First-principles data

Crystal & Symmetry & Functional & Shear elastic modulus [GPa] & Young modulus [GPa] \\
\hline
Y2PtSi6 & Cmce & r²SCAN & 83 & 202 \\
CsCu2VSe4 & Ama2 & r²SCAN & 10 & 25 \\
KNaSbOF$_5$ & P42$_1$2 & r²SCAN & 11 & 30 \\
potassium trivanadate (KV$_3$O$_8$) & Pc & r2SCAN+rVV10 & 18 & 45 \\